First-principles data

B2NP (P-4m2) by HSE03 → theoretical E_g (direct) 1.154 eV
KCuGaBO4 (I-4) by DFT-r2SCAN → theoretical E_g (direct) 1.279 eV
Cd8S7Se (P3m1) by DFT-HSE06 → theoretical E_g (direct) 1.748 eV
CsRb2MgBr5 (Immm), +0.75% biaxial strain in the (100) plane by DFT-HSE06 → theoretical E_g (direct) 4.982 eV
NaP3 (R-3m) by HSE06@PBE → theoretical E_g (direct) 1.265 eV
Mg2TaN3 (C2/c) by optB88-vdW → theoretical E_g (direct) 2.515 eV
Mg3Zn2O5 (R-3m) by DFT (LDA) → theoretical E_g (direct) 3.161 eV
LiYSeTe (P3m1) by DFT-HSE06 → theoretical E_g (direct) 3.386 eV